Calculated properties

| formula | theory | adsorption energy of atomic oxygen at 1/4 monolayer coverage [eV] | wavenumber of the perpendicular mode of adsorbed O at 1/4 ML [cm^-1] | energy of interchanging the first and second layers of the O-covered surface [eV/atom] |
|---|---|---|---|---|
| O adsorbed on monolayer Al on Ir(111) | the mean of r²SCAN and BEEF-vdW | -4.90 | 482 | 1.3 |